First-principles data

crystal; symmetry; functional; result
Pr2Co15Al2; R-3m; r2SCAN; "electrons per atom (filled shells, Pr 5d) 2.6; band centre from the Fermi level (filled shells, Pr 5d) -2.64 eV; electrons per atom (filled shells, Co 3d) 7.8; band centre from the Fermi level (filled shells, Co 3d) -2.63 eV; electrons per atom (filled shells, Al 3p) 2.5; band centre from the Fermi level (filled shells, Al 3p) -4.33 eV"
Rb₂PbSi₂O₇; C2/c; r2SCAN; "electrons per atom (filled shells, Rb 4p) 6.0; band centre from the valence band top (filled shells, Rb 4p) -8.54 eV; electrons per atom (filled shells, Pb 6s) 0.8; band centre from the valence band top (filled shells, Pb 6s) -7.59 eV; electrons per atom (filled shells, Pb 6p) 0.9; band centre from the valence band top (filled shells, Pb 6p) -4.13 eV"
Lu₃Y₁₃O₂₄; P1; r2SCAN; "electrons per atom (filled shells, O 2p) 4.9; band centre from the valence band top (filled shells, O 2p) -1.54 eV"
ThCr2Si2-type BaCo₂As₂; -; r2SCAN; "electrons per atom (filled shells, Ba 5p) 6.0; band centre from the Fermi level (filled shells, Ba 5p) -14.05 eV; electrons per atom (filled shells, Co 3d) 7.9; band centre from the Fermi level (filled shells, Co 3d) -2.17 eV; electrons per atom (filled shells, As 4s) 1.7; band centre from the Fermi level (filled shells, As 4s) -11.68 eV"
Y2NiPtGa4; Amm2; r2SCAN; "electrons per atom (filled shells, Ga 4s) 1.1; band centre from the Fermi level (filled shells, Ga 4s) -6.72 eV; electrons per atom (filled shells, Ga 4p) 2.3; band centre from the Fermi level (filled shells, Ga 4p) -3.02 eV"
Ca₂Mg₃Ga; R3̄m; r2SCAN; "electrons per atom (filled shells, Ga 4s) 1.7; band centre from the Fermi level (filled shells, Ga 4s) -5.90 eV; electrons per atom (filled shells, Ga 4p) 3.5; band centre from the Fermi level (filled shells, Ga 4p) -1.93 eV"
Zr₂CuGa₂; P4/mbm; r2SCAN; "electrons per atom (filled shells, Zr 4d) 3.1; band centre from the Fermi level (filled shells, Zr 4d) -1.95 eV; electrons per atom (filled shells, Cu 3d) 9.6; band centre from the Fermi level (filled shells, Cu 3d) -3.31 eV; electrons per atom (filled shells, Ga 4s) 1.1; band centre from the Fermi level (filled shells, Ga 4s) -6.93 eV"
SrCuN; Pnma; r2SCAN; "electrons per atom (filled shells, Cu 3d) 9.5; band centre from the valence band top (filled shells, Cu 3d) -2.98 eV; electrons per atom (filled shells, N 2p) 4.7; band centre from the valence band top (filled shells, N 2p) -2.82 eV"